First-principles data

Task: estimate the ωB97X-D3(BJ) result for the reactant complex of the gas-phase ligand exchange Ru(C2H5)Cp(CO)2 + Al(CH3)3 → Ru(C2H5)(CH3)(CO)2 + Al(CH3)2Cp (calculated as a singlet).
Answer: Ru-C distance (bond that the reaction breaks) 2.23 Å, Ru-C Mayer bond order (bond that the reaction breaks) 2.02, Al-C distance (bond that the reaction breaks) 1.97 Å, Al-C Mayer bond order (bond that the reaction breaks) 1.08, Ru-C distance (bond that the reaction forms) 3.86 Å and Ru-C Mayer bond order (bond that the reaction forms) 0.00